Computed values

FeCo₂B(101) (Pnma) / r2SCAN / WF: 4.33 eV
Eu₂VO₄(211) (I4/mmm) / r2SCAN / WF: 2.41 eV
full-Heusler Ru₂TiGe(110) / r2SCAN / WF: 4.36 eV
MgTiPt₂(110) (Fm3̄m) / r2SCAN / WF: 4.23 eV
Ti₆N(0001) (P3̄1c) / r2SCAN / WF: 4.55 eV
NdPt₂Zn₉(210) (I4₁/amd) / r2SCAN / WF: 4.13 eV
Hf₂Co₂Zn(210) (P4/mbm) / r2SCAN / WF: 3.67 eV
Ta₈Ru(101̄0) (R3̄) / r2SCAN+rVV10 / WF: 4.84 eV
Sr₂NbO₄(001) (Cmce) / r2SCAN / WF: 2.42 eV
RuRh2 (I4/mmm), (103) surface / r2SCAN / WF: 5.07 eV
Tb₂MgNi₂Cd₂(111) (Cmmm), spin polarisation off / r2SCAN / WF: 3.60 eV
CaNbN₂(101̄4) (R3̄m) / PBEsol / WF: 2.36 eV
AgIn(210) (Pnma) / RPBE / WF: 3.90 eV
NaB₆(211) (Pm3̄m) / PBEsol / WF: 4.46 eV
Mo5Cr4 (I4/mmm), (211) surface, no spin / LDA / WF: 4.53 eV
Nb₆AuSb(201) (Pm3̄) / r2SCAN / WF: 4.10 eV